First-principles data

Within r2SCAN+rVV10, the reaction Mo(CO)2(NO)* + H2 → MoH(CO)2(NO)* + H* (with that H on an atom that held the fragment) on β-Si3N4(0001) with 6.0 OH and 6.0 NH per nm², carrying the product of O-H* + Mo(MeCp)(CO)2(NO) → O-Mo(CO)2(NO)* + MeCpH (1.50 nm² supercell) (remark: the precursor's own reaction is doubtful; the slab has a lower form) is found to have a length of the new H-N bond in the product of 1.05 Å and a length of the new Mo-H bond in the product of 1.84 Å.

Within r2SCAN+rVV10, the reaction SiMe2(NMe2)2 → C6H17N2Si* + H* (by C-H scission, with the H going to the surface's N; SiMe2(NMe2)2 = bis(dimethylamino)dimethylsilane) on clean c-TaN(100), distorted (1.54 nm² supercell) (remark: a structure isn't fully relaxed; the ideal slab's distortion is peculiar to this cell) is found to have a length of the new H-N bond in the product of 1.03 Å.

Within r2SCAN+rVV10, the reaction Mo(NtBu)2(NMe2)* + H2 → MoH(NtBu)(NHtBu)(NMe2)* on wurtzite CoO(0001) with 5.7 bridging OH per nm² (a model of cobalt's native oxide), carrying the product of O-H* + Mo(NtBu)2(NMe2)2 → O-Mo(NtBu)2(NMe2)* + HNMe2 (1.40 nm² cell) (remark: the reference surface relaxed to a lower form) is found to have a length of the new H-N bond in the product of 1.01 Å and a length of the new Mo-H bond in the product of 1.72 Å.